LaBiO₂Te [I4mm]
functional: DFT-PBEsol
bulk modulus K: 74 GPa

La₂Sc₂BiSb [I4mm], (100) facet, t_film = 6.8 Å
functional: AM05
surface energy: 1.1 J/m^2

Mg₆AuBi₂ [P6̄2m], (101̄0) facet, t_film = 19.8 Å
functional: r2SCAN+SOC
work function Φ: 3.7 eV

Cd₃HgGe₂Te₈ [C2]
functional: TASK
calculated band gap Eg: 1.8 eV

Fe₂Rh₆B [Fm3̄m], (111) facet, t_film = 4.5 Å
functional: DFT (r2SCAN)
net magnetization: 1.2 μB per atom

MgTiZn₂ [Fm3̄m], (110) facet, t_film = 8.9 Å
functional: DFT (LDA)
remark: doubtful: it includes the strain energy of another functional's geometry
surface energy: 1.5 J/m^2

Ga5PAs4 [I-4m2], (100) surface, 7.9 Å film
functional: r2SCAN+D3(BJ)
calculated band gap Eg: 1.3 eV
measured: bulk GaP0.2As0.8 (alloy, F-43m): band gap = 1.65 eV (300 K, direct, electroreflectance)

Pb₂SeTe [P2/m], (110) facet, t_film = 7.7 Å
functional: WC
remark: doubtful: it includes the strain energy of another functional's geometry
surface energy: 0.5 J/m^2

Ru₃Ga₂Al [Cmmm], (010) facet, t_film = 12.7 Å
functional: DFT-PBEsol
density of states within about 0.2 eV of the Fermi energy: 1.015 states/eV per atom

Mn₃Cu₄Ge₂ [P6̄2m], (101̄0) facet, t_film = 12.0 Å
functional: DFT (r2SCAN)
mean nearest-neighbour (NN) spacing: 2.497 Å
geometric slab thickness excluding atomic radii: 10.38 Å
minimum atomic pair distance r_min: 2.459 Å

InGa₃N₂Sb₂ [Cm], (010) facet, t_film = 5.7 Å
functional: DFT (r2SCAN)
VBM depth below vacuum: 5.1 eV

V5Cr4Ni [P4/mmm], (101) surface, 8.5 Å film
functional: HISS
density of states within about 0.2 eV of the Fermi energy: 0.489 states/eV per atom

PtAgF6 [P-31c]
functional: DFT (r2SCAN)
density of states within about 0.4 eV of the Fermi energy: 0.733 states/eV per atom

Al₃PAs₂ [I4̄m2], (100) facet, t_film = 7.9 Å
functional: DFT (LDA)
remark: doubtful: it includes the strain energy of another functional's geometry
surface energy: 0.9 J/m^2

Mg₃N₂ [Ia3̄], sodium incorporated on the magnesium sublattice (NaMg), substitution level 1/24
functional: hybrid DFT (HSE06)
calculated max. energy gap near EF: 1.825 eV
calculated E_LUMO − E_HOMO: 0.597 eV
net magnetic moment of the simulation cell (spin only): 1 μ_B
maximum atom-resolved spin moment: 0.425 μ_B
measured: undoped Mg3N2 (anti-bixbyite, Ia-3): band gap = 2.8 eV

KCr₅Se₈ [C2/m], neutral selenium self-interstitial (Seᵢ), 28-site supercell
functional: r2SCAN+rVV10
net magnetic moment of the simulation cell (spin only): 30 μ_B
maximum atom-resolved spin moment: 3.123 μ_B

Mo2SSeTe2 [C2/m], sheet, 1 layer
functional: rev-vdW-DF2
remark: doubtful
VBM depth below vacuum: 5.9 eV

Sc₆Sn₂O [Fm3̄m], neutral tin vacancy defect (VSn), 36-atom supercell, referenced to the pure elements
functional: r2SCAN+SOC
remark: doubtful: it includes the strain energy of another functional's geometry
energy of formation: 3.9 eV

Mg₂Cd₅Se₂Te₅ [Cm], neutral selenium antisite on the cadmium site (SeCd) (site 4 of 5), 42-site supercell
functional: DFT (r2SCAN)
mean outward NN displacement Δr around the defect: 0.035 Å
maximum atomic displacement in the host lattice: 0.343 Å

WNi7 [P-6m2], Co substituting for Ni (site 3 of 3), 1 in 21
functional: vdW-DF-cx
remark: doubtful: it includes the strain energy of another functional's geometry
ΔE_sub: 0.1 eV

Sc₂Se₃ [P3̄m1]
functional: r2SCAN+D3(BJ)
formation energy: -1.9 eV atom⁻¹

Fe3PtPd2 [Pmmm], (110) surface, 6.5 Å film
functional: DFT (r2SCAN)
density of states within about 0.2 eV of the Fermi energy: 0.671 states/eV per atom
maximum atom-resolved spin moment: 3.290 μ_B

LaNiO₃ [R3̄c], lead incorporated on the nickel sublattice (PbNi), substitution level 1/8
functional: DFT-PBEsol
density of states within about 0.4 eV of the Fermi energy: 0.336 states/eV per atom

SrMoO₄ [P2₁/c], vanadium incorporated on the molybdenum sublattice, substitution level 1/4
functional: MS-B86bl
net magnetic moment of the simulation cell (spin only): 1 μ_B
maximum atom-resolved spin moment: 0.651 μ_B

CsTlCu₂Cl₄ [I222]
functional: DFT (LDA)
calculated band gap Eg: 2.6 eV

HfRhNiZn [I4̄m2], (100) facet, t_film = 8.1 Å
functional: AM05
density of states within about 0.2 eV of the Fermi energy: 0.587 states/eV per atom

Zn₂Ge₂Sb₃As [C2]
functional: DFT-PBEsol
calculated band gap Eg: 0.0 eV

TiNbSi [Ima2]
functional: DFT (LDA)
calculated band gap Eg: 0.0 eV

ZrSnSe4 [P21/m], sheet, 1 layer
functional: r2SCAN+rVV10
calculated band gap Eg: 1.0 eV

Ti₄Nb₄Mo₄CoCu₃ [P4̄3m]
functional: HISS
calculated band gap Eg: 0.0 eV

Mg₂C [Fm3̄m], tungsten incorporated on the magnesium sublattice (WMg), substitution level 1/32
functional: DFT (LDA)
remark: doubtful: the moment doesn't fit the electron count, so bands are partly filled on this k-mesh
net magnetic moment of the simulation cell (spin only): 0.963 μ_B
maximum atom-resolved spin moment: 0.499 μ_B

Y₅Ru₄Ni [P4/mmm], (101) facet, t_film = 6.6 Å
functional: r2SCAN+rVV10
density of states within about 0.2 eV of the Fermi energy: 0.865 states/eV per atom